crystal, system, theory, remark, result
aqueous cleavage of the Si-O bond of SiF2-O in the ring SiF2O(SiH2O) (a cluster model of strained SiO2) by water, "extra explicit H2O: 3, medium: pure water, path: associative, not the lowest found", LC-ωPBE-D3(BJ)/SMD//B3LYP-D4, "this method missed its lab check; rough, as a constrained structure stands in for a saddle", ΔG‡ at 25 °C (maximum rise in G from the reactants or any prior minimum) 30.0 kJ mol⁻¹
the aqueous cleavage of the Si-H bond of Si(BH3⁻)(SiH3)(OH)-H (a cluster model of silicon with boron) by OH⁻, "3 further explicit waters, etchant at 1 mol/L, associative path", PBE0-D3(BJ)/SMD//B3LYP-D4, this method missed its lab check; continuum solvation is poor at so high a charge, ΔG‡ at 25 °C (maximum rise in G from the reactants or any prior minimum) 77.6 kJ mol⁻¹; decadic logarithm of the Eyring–Polanyi rate per bond in s⁻¹ at 25 °C with etchant at 1 mol dm⁻³ -0.8
"germanium Ge-Ge bond oxidation (aqueous, oxidizer H2O2, cluster model GeH(OH)2-GeH3)", "microsolvated by 3 additional H2O, c(etchant) = 1 mol/L, oxidation in multiple steps", LC-ωPBE-D3(BJ)/SMD//B3LYP-D4, this method missed its lab check; a lower path may exist; ωB97M-V's barriers for Ge and SiGe are far above those from measured etch rates, ΔG‡ at 25 °C (maximum rise in G from the reactants or any prior minimum) 162.3 kJ mol⁻¹; decadic logarithm of the Eyring–Polanyi rate per bond in s⁻¹ at 25 °C with etchant at 1 mol dm⁻³ -15.6
Ge–N bond-breaking step in wet etching of surface-oxidized germanium nitride by aqueous HF with H3O⁺ (Ge(OH)3-NH2 cluster), "3 more waters included explicitly, 1 mol dm⁻³ etchant with its components already associated, proceeds associatively", LC-ωPBE-D3(BJ)/SMD//B3LYP-D4, this method missed its lab check, "ΔG‡ at 25 °C (maximum rise in G from the reactants or any prior minimum) 58.3 kJ mol⁻¹; log10 k (Eyring, per bond, k in s⁻¹, 25 °C, 1 M preassociated etchant) 2.6"
the aqueous cleavage of the Ti-N bond of Ti(OH)3-NH2 (a cluster model of the oxidised surface of a nitride of Ti) by H3PO4, "3 further explicit waters, etchant at 1 mol/L, a path on which the metal first binds the new group", PBE0-D3(BJ)/SMD//B3LYP-D4, "this method missed its lab check; the metal has fewer neighbors than in many solids, so may react far more easily than its film; the metal may hold too few waters; ωB97M-V's barriers on metals are below measured ones", ΔG‡ at 25 °C (maximum rise in G from the reactants or any prior minimum) 42.9 kJ mol⁻¹; decadic logarithm of the Eyring–Polanyi rate per bond in s⁻¹ at 25 °C with etchant at 1 mol dm⁻³ 5.3
the aqueous cleavage of the Si-Si bond of Si(SiH3)F2-SiH3 (a cluster model of silicon) by F⁻ with NH4⁺, "3 further explicit waters, etchant at 1 mol/L, its parts already together, associative path", r2SCAN-D4/SMD//B3LYP-D4, this method missed its lab check, "ΔG‡ at 25 °C (maximum rise in G from the reactants or any prior minimum) 63.1 kJ mol⁻¹; log10 k (Eyring, per bond, k in s⁻¹, 25 °C, 1 M preassociated etchant) 1.7"
Si-Si bond cleavage in Si(OH)3-SiH3 (a cluster model of silicon) by HF in aqueous solution, "6 additional explicit H₂O, etchant at 1 mol L⁻¹, alternative pathway (associative) rather than the lowest found", LC-ωPBE-D3(BJ)/SMD//B3LYP-D4, this method missed its lab check, ΔG‡ at 25 °C (maximum rise in G from the reactants or any prior minimum) 94.1 kJ mol⁻¹
the aqueous cleavage of the Si-N bond of SiF3-NHSiH3 (a cluster model of silicon nitride) by NH2O⁻, "3 further explicit waters, etchant at 1 mol/L, associative path", LC-ωPBE-D3(BJ)/SMD//B3LYP-D4, this method missed its lab check; ωB97M-V's Si-N barriers are far below those from measured etch rates, ΔG‡ at 25 °C (maximum rise in G from the reactants or any prior minimum) 40.5 kJ mol⁻¹; decadic logarithm of the Eyring–Polanyi rate per bond in s⁻¹ at 25 °C with etchant at 1 mol dm⁻³ 5.7